Ag3RhCl2F6 (C2/m) by r²SCAN => heat of formation -1.31 eV/atom